crystal; method; remark; point-defect segregation energy from bulk TaN (negative if exothermic) [eV]
diffusion of the pair of substitutional Cu and a vacancy on Ta sites along the (0001) twin boundary in WC-type TaN; PBEsol; "not checked against measurements; not relaxed in its magnetic state"; -1.38